Formula	Symmetry	System	Functional	Remark	Result
LaRh2B2N	I4/mmm	(100) surface, 9.7 Å film	HSE06 hybrid DFT	doubtful: this k-mesh is coarse for a metal	work function 3.79 eV
Nb5Mo3	P4/mmm	-	HSE06 hybrid DFT	-	mean density of states in a window of roughly ±0.2 eV centred on EF 0.711 states/eV per atom